First-principles data

Task: estimate the DFT-PBEsol result for the La₂Ni(110) surface (space group #12) (7.0 Å thin film) (remark: doubtful: the cells may differ in a second way, such as a distortion that only some of them made, so their differences needn't come from the stated change).
Answer: surface energy 0.89 J/m2

Task: estimate the DFT-r2SCAN result for the CrO₆OsTl(11-20) surface (space group #149) (5.1 Å thin film) (remark: doubtful: it includes the strain energy of another functional's geometry).
Answer: surface energy 0.03 J/m2